Simulation summary

| compound | space group | case | functional | remark | result |
|---|---|---|---|---|---|
| a-ZrO<sub>2</sub>/a-Al<sub>2</sub>O<sub>3</sub> stack | - | Zr atom (bonded to 5 O at 2.05 to 2.42 Å; 2.4 Å from the defect's centre; 2.0 Å into the amorphous ZrO2 from the interface) at an O vacancy (charge +1; spin moment 1 μB; 3.1 Å into the amorphous ZrO2 from the interface) in a stack | r2SCAN ΔSCF on HSE06 geometries | atoms' shifts narrowly missed their lab check; one small model of the interface; the mean of any spin-split line; includes a wider rearrangement of the stack | ΔE<sub>B</sub>(Zr 3d) relative to the same atom in the defect-free system -0.78 eV |
| monoclinic ZrO<sub>2</sub> | P2<sub>1</sub>/c, #14 | Ge-O pair (Ge<sub>Zr</sub>–O<sub>i</sub>), charge 0, on the O site with 4 Zr at 2.15 to 2.27 Å, atom: Zr with 8 O at 2.03 to 2.66 Å, 2.7 Å from the defect | PBEsol ΔSCF on r2SCAN geometries | such values missed their lab check, which had only other elements | Zr 3d core-level shift relative to the perfect crystal -0.15 eV |
| HfZrO4 | Pc | vacancy of Hf next to interstitial H, polar orthorhombic phase, Hf and Zr in alternate (001) planes, charge -3, atom: Zr with 7 O at 1.94 to 2.28 Å, 3.4 Å from the defect | PBEsol ΔSCF on r2SCAN geometries | such values missed their lab check, which had only other elements | Zr 3d core-level shift relative to the perfect crystal -0.70 eV |
| orthorhombic Hf<sub>0.5</sub>Zr<sub>0.5</sub>O<sub>2</sub>(100) slab supported on non-crystalline SiO<sub>2</sub> | - | Zr atom (bonded to 7 O at 2.04 to 2.25 Å; 6.3 Å into the orthorhombic Hf0.5Zr0.5O2 from the interface) in a stack | PBEsol ΔSCF on HSE06 geometries | atoms' shifts narrowly missed their lab check; one small model of the interface; the alloy is an ordered stand-in | ΔE<sub>B</sub>(Zr 3d) relative to the average in the orthorhombic Hf<sub>0.5</sub>Zr<sub>0.5</sub>O<sub>2</sub> interior -0.01 eV; initial-state part of the Zr 3d shift (relative to the mean line inside the orthorhombic Hf0.5Zr0.5O2) -0.01 eV; final-state (screening) part of the Zr 3d shift (relative to the mean line inside the orthorhombic Hf0.5Zr0.5O2) 0.00 eV |